AcON (C2/m, #12) by r2SCAN → conduction-band effective mass 1.00 m_0
Ag2PdP2O7 (C2/c, #15) by r2SCAN → conduction-band effective mass 2.40 m_0
SrEuMgWO6 (F-43m, #216) by r2SCAN → conduction-band effective mass 1.40 m_0
Sr2P2S6 (P21/c, #14) by r2SCAN → conduction-band effective mass 1.40 m_0
MgCrO4 (Cmcm) by r2SCAN → conduction-band effective mass 3.10 m_0
LiNd5S8 (I-4) by r2SCAN → conduction-band effective mass 0.65 m_0
Bi2Cu2Al2S3Cl8 (P63/m) by r2SCAN+rVV10 → conduction-band effective mass 0.59 m_0
C17H11Br2NO2 (P-1, #2) by r2SCAN+rVV10 → conduction-band effective mass 6.60 m_0
Ba2CmMoO6 (P-1, #2) by r2SCAN+U → conduction-band effective mass 1.10 m_0
K2Mg2Ge2O7 (P-31m) by r2SCAN → conduction-band effective mass 0.42 m_0
Li6Sr3Nb2O11 (Pmma, #51) by r2SCAN → conduction-band effective mass 2.80 m_0
ErYO2(OH)2 (Pm) by r2SCAN → conduction-band effective mass 0.49 m_0
C16H22N8O (C2) by r2SCAN+rVV10 → conduction-band effective mass 3.30 m_0
C14H10O2N2Cl2 (P-1, #2) by r2SCAN+rVV10 → conduction-band effective mass 4.90 m_0
Ag2TeSe2S (Cmc21) by r2SCAN+rVV10 → conduction-band effective mass 1.10 m_0
Tl2RhF5 (C2/c) by r2SCAN → conduction-band effective mass 2.30 m_0
RbAgCoCl4 (P21/m, #11) by r2SCAN+U+rVV10 → conduction-band effective mass 17.00 m_0
Rh3TeBr7 (P3m1) by r2SCAN+rVV10 → conduction-band effective mass 1.00 m_0
Rb2LiAlBi2 (Ibam, #72) by HSE06+SOC → conduction-band effective mass 0.09 m_0
Ca3ScTa3N8 (R-3m) by r2SCAN → conduction-band effective mass 0.30 m_0
Tl3IrF6 (Immm, #71) by r2SCAN → conduction-band effective mass 0.56 m_0
K6VBr8 (Fm-3m, #225) by r2SCAN+U+rVV10 → conduction-band effective mass 1.70 m_0
PbVF6 (P-1, #2) by r2SCAN+U → conduction-band effective mass 12.00 m_0
Mg4Sb2O (I4/mmm, #139) by r2SCAN → conduction-band effective mass 0.26 m_0